Calculated properties

Within HSE06, neutral V_La (next to 3 Bi and 3 Te) in rhombohedral La8Bi3Te4Se (space group R-3m, No. 166) (32-atom supercell) is found to have a DOS within ~0.4 eV of E_F of 0.375 states/eV per atom.

Neutral V_Sb (site 1 of 2) in orthorhombic Sn4Sb3Te (space group Cmmm, No. 65) (32-atom supercell) was studied in HSE06, where its DOS within ~0.4 eV of E_F equals 0.414 states/eV per atom.

Within HSE06, a Be-for-Ag substitution in L12 Pt3Ag (space group Pm-3m, No. 221) (1 of 8 replaced) is found to have a DOS within ~0.4 eV of E_F of 0.594 states/eV per atom.

Within r²SCAN, monoclinic Ag2CuAl4 (space group Cm, No. 8) is found to have a DOS within ~0.4 eV of E_F of 0.293 states/eV per atom.